Computed values

K3AlZrBr10 (R3m) by diffusion Monte Carlo on cohesion (with LDA's fixed nodes, against r2SCAN) => DMC correction to the cohesive energy 0.08 eV atom⁻¹